clean Cu2O(111) slab, adsorbed product of the step HfCl4 → HfCl3* + Cl*, areal coverage of 0.81 per square nanometer / r²SCAN on r²SCAN+rVV10 geometries (remark: another termination may be more stable; the surface is metastable, as it has a lower form; the product may have lower forms) / adsorbate-induced vacuum level shift relative to the adsorbate-free surface 0.84 eV
clean AlN(10-10), gain peak (mostly the wag of NH2 bonded to Al and N) in the infrared difference spectrum (after less before, reacting groups only, field normal to the surface, 20 cm-1 line width) of the step N2H4(g) → N2H3* + H* (at two bonded surface atoms (bare Al and bare N)), 1.2 nm² cell / r²SCAN+rVV10 (remark: not checked against measurements; the product may have lower forms) / increase in infrared intensity per cell (equivalent single line of the same height) 31 km/mol